(100) tetragonal Ni2P2Sc surface (I4/mmm, No. 139), slab thickness = 3.7 Å by mTASK => density of states N(E) averaged over approximately EF ± 0.2 eV 0.652 states/eV per atom
stage-1 C6Li by DFT (LDA) => density of states N(E) averaged over approximately EF ± 0.2 eV 0.160 states/eV per atom
(001) tetragonal CoRh4V4 surface (I4/mmm, No. 139), slab thickness = 5.5 Å by DFT (r2SCAN) (remark: doubtful) => density of states N(E) averaged over approximately EF ± 0.2 eV 1.017 states/eV per atom, spin polarisation of the electronic states near the Fermi level 38.58 %, maximum local spin moment 2.014 Bohr magnetons
(010) orthorhombic Bi2Rh2Y surface (Pmmn, No. 59), slab thickness = 4.7 Å by rev-vdW-DF2 (remark: doubtful) => density of states N(E) averaged over approximately EF ± 0.2 eV 0.667 states/eV per atom